Te2Se (space group P63mc), sheet, 1 layer by HSE06+D3(BJ) => calculated direct band gap 1.479 eV, harmonic average of the effective mass of holes over crystal directions 0.589 m0
CaO3, (010) film, about 9 Å thick, with Se for the outermost O by HSE06 => calculated direct band gap 3.100 eV
(010)-oriented Al₅P₂As₂Sb surface (space group Cm, #8), 8.0 Å film by HSE12s => calculated direct band gap 1.849 eV
BiSbSeTe2 (space group R3m), sheet, 2 layers by rev-vdW-DF2 => calculated direct band gap 0.592 eV
(010)-oriented K₂HgCl₄ surface (space group C2/m, #12), 6.2 Å film by PBEsol => calculated direct band gap 2.185 eV
(010)-oriented barium diazide surface (space group P2₁/m, #11), 10.8 Å film by HSE06 => calculated direct band gap 5.004 eV
(100)-oriented K₂HgSeTe surface (space group P2₁/m, #11), 15.9 Å film by r2SCAN => calculated direct band gap 1.266 eV
Rb₂NbO₃F, slab cut parallel to the (100) plane, about 10 Å thick, with Cs for the outermost Rb by optB88-vdW => calculated direct band gap 1.094 eV
Cu2HgGeSSe3 (space group Cm), (010) surface, 16.1 Å film by HSE12s => calculated direct band gap 1.298 eV
(112̄0)-oriented BaBi₂O₆ surface (space group P3̄1m, #162), 8.4 Å film by LDA => calculated direct band gap 0.635 eV [experiment: bulk BaBi2O6 (P-31m): optical gap 2.6 eV (diffuse reflectance)]
CaS₂C₂O₆F₆ (space group R3̄, #148) by HSEsol => calculated direct band gap 8.523 eV
(001)-oriented ScAgSe₂ surface (space group P2₁2₁2₁, #19), 13.1 Å film by HSE06 => calculated direct band gap 1.875 eV
(001)-oriented cesium tetrahydridoborate surface (space group F4̄3m, #216), 14.4 Å film by r2SCAN => calculated direct band gap 5.959 eV
BaAl2Te4 (space group P4/nbm), (100) surface, 4.2 Å film by evGW0@r2SCAN => calculated direct band gap 4.830 eV
(112̄0)-oriented KZn₄P₃ surface (space group R3̄m, #166), 6.0 Å film by HSE06 => calculated direct band gap 1.380 eV
(100)-oriented PbSn₄SeTe₄ surface (space group I4/mmm, #139), 4.4 Å film by r2SCAN => calculated direct band gap 1.303 eV